Calculated properties

| formula | space group | case | functional | cell spin magnetic moment [μB] | maximum local spin moment [μB] |
|---|---|---|---|---|---|
| hexagonal SrTa₄O₁₁ | P6₃22 | scandium substitutional on tantalum (site 1 of 2), substitution level 1/8 | r2SCAN | 2 | 0.169 |